Compound; Space group; Method; Result
Ta2Se3S2; C2/m; PBE+D3(BJ); "ρ 7.240 g/cm3; mean nearest-neighbor separation 2.465 Å; a-axis length 16.00 Å; lattice parameter b 3.454 Å; unit-cell edge length c 5.750 Å; angle β between the conventional lattice vectors a and c 106.8 deg"
VW₂Si₃Ge₃; Cm; DFT (PBEsol); "ρ 9.577 g/cm3; mean nearest-neighbor separation 2.588 Å; a-axis length 12.13 Å; lattice parameter b 4.567 Å; unit-cell edge length c 4.601 Å; angle β between the conventional lattice vectors a and c 101.4 deg"
Hf₈AlGe₃; P422; DFT (PBEsol); "ρ 12.21 g/cm3; mean nearest-neighbor separation 2.743 Å; a-axis length 6.589 Å; unit-cell edge length c 5.239 Å; avg. distance from Ge to its 10 NNs 2.774 Å; avg. distance from Al to its 10 NNs 2.787 Å"
Ge₄SnSiN₈; Pm; DFT (PBEsol); "ρ 5.150 g/cm3; mean nearest-neighbor separation 1.821 Å; a-axis length 7.998 Å; lattice parameter b 3.107 Å; unit-cell edge length c 8.099 Å; angle β between the conventional lattice vectors a and c 118.4 deg"